DFT results

ScRu4Sn6 (001) [I-42m, no. 121], film thickness 14.6 Å
functional: r²SCAN
calculated band gap: 0.00 eV

Na2HfI6 [R-3, no. 148]
functional: HSE06+D3
calculated band gap: 3.18 eV

Ca2Mg2Cu (11-20) [R-3m, no. 166], film thickness 5.2 Å
functional: HISS
calculated band gap: 0.00 eV

Zr2CoPtCu2Al2 [P-4m2, no. 115]
functional: HISS
calculated band gap: 0.00 eV

α-ThCl4 (100), film thickness 6.4 Å
functional: HISS
remark: doubtful: the cells may differ in a second way, such as a distortion that only some of them made, so their differences needn't come from the stated change
calculated band gap: 6.63 eV

Ba2PdCuP2 (11-20) [P-6m2, no. 187], film thickness 6.2 Å
functional: HSE06
calculated band gap: 0.00 eV

BiSb3Se6 [P21/m], (010) surface, 8.0 Å film
functional: HSE06
calculated band gap: 1.63 eV

KIBr2 [R-3m], (11-20) surface, 7.9 Å film
functional: HISS
calculated band gap: 3.42 eV

LaScNi2Si2, (11-20) film, about 8 Å thick (on the ordered crystal's own axes), with Lu for the outermost La
functional: mBEEF
calculated band gap: 0.00 eV

TiWN [I4_1md, no. 109]
functional: HSE06
calculated band gap: 0.00 eV

Pt2PdTe6 (10-10) [P-31m, no. 162], film thickness 12.1 Å
functional: r²SCAN+SOC
calculated band gap: 0.00 eV

Y3NiGa3Si2 (10-10) [P-62m, no. 189], film thickness 5.9 Å
functional: HSE06
calculated band gap: 0.00 eV